DFT results

Formula	Case	Method	Remark	⁶⁷Zn quadrupolar coupling constant C_Q [MHz]	Quadrupolar asymmetry
amorphous InGaZnO4	Zn atom (with a share of the trapped electrons; neighbours O at 1.85, 1.88 and 1.95 Å; nearest metal In at 2.89 Å; 3.29 Å from the defect) at an O vacancy (charge 0; the missing O was bonded to 2 Ga and 1 Zn; nearest metals In at 2.1 Å, Zn at 2.1 Å, Ga at 2.2 Å, Ga at 2.9 Å and In at 3.2 Å)	r²SCAN	such values missed their lab check; a learned potential made the glass	50.2	0.50